DFT results

low-density amorphous structure of InGaZnO4 at 4.75 grams per cubic centimetre, Ga atom (neighbours O at 1.84, 1.86 and 1.87 Å; H at 1.57 Å; nearest metal Zn at 3.14 Å; 1.57 Å from the defect) at an O vacancy holding one H (charge -1; as H on metal; the missing O was bonded to 2 In, 1 Ga and 1 Zn; nearest metals Zn at 2.1 Å, Ga at 2.2 Å, In at 2.6 Å, Ga at 3.2 Å and In at 3.2 Å) by r2SCAN ΔSCF (remark: not checked against measurements; a learned potential made the glass; it may ionize in a larger cell; metals trap two of the electrons, and in HSE06 such forms are almost never as stable as charge +1; includes a lasting rearrangement of the glass; without the cell's charged background, about 0.2 eV higher per unit of positive charge) → XPS chemical shift ΔE_b of the Ga 2p level relative to its mean in the defect-free film -0.23 eV